Simulation summary

Y4GaSb in R-3m; optB88-vdW (remark: doubtful: it includes the strain energy of another functional's geometry); formation energy -0.50 eV/atom
Rb4Br3Cl in Im-3m; MACE-MPA-0 (machine-learned potential); formation energy -1.87 eV/atom
CuAgAl in Pmmm; DFT-r2SCAN (remark: doubtful: it includes the strain energy of another functional's geometry); formation energy 0.29 eV/atom
carborundum (SiC) in P63/mmc; DFT-PBEsol; formation energy 0.43 eV/atom [expt.: SiC (phase not stated): formation enthalpy = -65.3 kJ/mol (298 K)]